{"compound": "Si diffusion along the Σ3(111)[1-10] symmetric tilt GB in bcc W", "method": "RPBE", "remark": "the same calculation in r2SCAN missed its lab check", "relative energy of substitutional Si, referenced to the most stable Si state there [eV]": 0.24, "Si interstitial(cy) energy relative to the Si ground-state configuration there [eV]": 0.00}
{"compound": "MoOI adspecies on the Si termination of Mo5Si3(110)", "method": "r²SCAN+rVV10//rev-vdW-DF2", "remark": "the same calculation in rev-vdW-DF2 missed its lab check", "surface binding energy of the adsorbate, Eb (negative if bound) [eV]": -5.41, "energy of formation from Mo(s), HI(g), H2O(g) and H2(g) [eV]": -2.18}